Computed values

mBEEF run on La9Ru2Sn3 (P-3m1) finished: density of states within about 0.4 eV of the Fermi level = 0.798 states/eV per atom
SCAN run on HgZn3S3Te (P3m1) (remark: doubtful: it includes the strain energy of another functional's geometry) finished: formation energy = -0.60 eV/atom
optB88-vdW run on tetragonal ordered Hf₀.₂₅Zr₀.₇₅O₂ (I4̄2m, No. 121) finished: theoretical smallest direct gap = 4.250 eV
PET-OMAD-S (machine-learned potential) run on orthorhombic La₄Ge₂SSe (Cmmm, No. 65) finished: bulk modulus = 64 GPa